Simulation summary

At the HSE06 hybrid DFT level, Sc3AsS (No. 11) shows a calculated band gap of 0.00 eV.

According to HSE06+D3(BJ), C5H10CdN4O4S2 (P212121) has a calculated band gap of 5.26 eV.

At the HISS level, Au4AgIn (No. 65) shows a calculated band gap of 0.00 eV.

According to SOGGA, Ta2HgBr6 (No. 12) has a calculated band gap of 0.00 eV.